DFT results

formula, space group, system, theory, result
LaDyO2Cl2, Pmma, -, r2SCAN+rVV10, shear modulus μ 34 GPa; Young's modulus E 91 GPa
zinc gallium sulfide Zn2Ga2S5, C2, substitutional P impurity at the S site (P_{S}), "r2SCAN, against HSE06's band edges", "donor ionization energy 2.72 eV; acceptor ionisation energy (EA − EV) 1.48 eV; deepest defect transition level, from the nearer of the VBM and CBM 1.48 eV; peak position of the acceptor luminescence band 1.27 eV; classical capture barrier 0.68 eV"
hexagonal Laves phase FeBe2, -, -, r2SCAN, ΔEf -0.23 eV per atom
ordered In0.5Al0.5As, R3m, -, r2SCAN, ΔEf -0.48 eV per atom
calcium titanium nitride CaTi7N8, Fm-3m, (100) facet, r2SCAN, surface energy γ 1.15 J/m^2
SrZrW2N6, C2/c, (100) surface, r2SCAN, surface energy γ 1.41 J/m^2
calcium scandium gallium oxide CaScGaO4, Pnma, -, HSE06, net magnetization 0.00 μB/atom
Li3InSiTeSe4, P21, -, r2SCAN, shear modulus μ 13 GPa; Young's modulus E 35 GPa
intermetallic Ni2Pd3Be3, P4/mmm, -, r2SCAN, shear modulus μ 84 GPa; Young's modulus E 219 GPa
cesium germanide Cs5Ge3, Amm2, -, r2SCAN, maximum magnetic moment on an individual atom 0.07 μ_B; magnetization 0.00 T; unsigned degree of spin polarisation at EF 0.00 %
magnesium aluminum selenide MgAl2Se4, I-4, -, r2SCAN+rVV10, shear modulus μ 21 GPa; Young's modulus E 55 GPa
calcium bismuth oxide CaBi2O6, P-31m, -, G0W0 with spin-orbit coupling, calculated band gap Eg 2.93 eV